plasma-free ALD of Ru metal on Ru(0001) with Ru(CO)5 and cyclohexa-1,3-diene, doses: 10 Pa for 2 s then 100 Pa for 10 s, with 5 s purges, chd: 1,3-cyclohexadiene; a mean-field microkinetic model on r²SCAN+rVV10//rev-vdW-DF2 (worse than guessing on published processes) (remark: this model missed its lab check; the model has no sink for the precursor's carbon, so any that stays limits growth; unlimited, CVD-like growth from an endless supply of gas, with solid C favoured); net number of Ru atoms deposited per unit area per cycle at 100 °C 1.9 atoms/nm²; net number of Ru atoms deposited per unit area per cycle at 200 °C 76 atoms/nm²; net number of Ru atoms deposited per unit area per cycle at 300 °C 3800 atoms/nm²
thermal ALD of RuSi on Ru/Si-terminated CsCl-type RuSi(110) from RuCp2, then Si2H6, doses: 10 Pa for 2 s then 100 Pa for 10 s, with 5 s purges; a mean-field microkinetic model on rev-vdW-DF2 (worse than guessing on published processes) (remark: this model missed its lab check; growth from the precursor alone may be false; the model has no sink for the precursor's carbon, so any that stays limits growth; no growth of RuSi, with solid SiC favoured; that may be false, as this functional puts deposition too far uphill); net number of Ru atoms deposited per unit area per cycle at 100 °C 0.00 atoms/nm²; net number of Si atoms deposited per unit area per cycle at 100 °C 0.00 atoms/nm²